DFT results

RPBE//r²SCAN+rVV10 run on (100)-(2×1) Si0.5Ge0.5 with a single H on each dimer atom, having adsorbed 4.9 HF per nm², lateral cell area of 1.23 nm² (remark: a rebuilt layer, which a real surface needn't reach; one random arrangement of the alloy; r2SCAN+rVV10 missed its lab check on level shifts) finished: shift of the vacuum level from the unmodified surface (against the potential deep in the slab) = 0.44 eV
rev-vdW-DF2//r²SCAN+rVV10 run on hydroxylated anatase TiO2(001) at 4.7 terminal OH per 100 Å² after adsorbing 3.1 HF per 100 Å², lateral cell area of 1.28 nm² finished: shift of the vacuum level from the unmodified surface (against the potential deep in the slab) = -0.11 eV
rev-vdW-DF2//r²SCAN+rVV10 run on initially unpassivated GaAs(110) with chlorine adsorbed to an areal density of 11.8 atoms/nm², lateral cell area of 1.35 nm² (remark: a rebuilt layer, which a real surface needn't reach; r2SCAN+rVV10 missed its lab check on level shifts) finished: shift of the vacuum level from the unmodified surface (against the potential deep in the slab) = 1.28 eV
HSE06//r²SCAN+rVV10 run on Br-exchanged hydroxylated wurtzite ZnO(0001) (initially 5.6 bridging OH per nm², 3.7 OH per nm² converted to Br), lateral cell area of 1.08 nm² (remark: the polar slab has an unscreened field) finished: shift of the vacuum level from the unmodified surface (against the potential deep in the slab) = 2.49 eV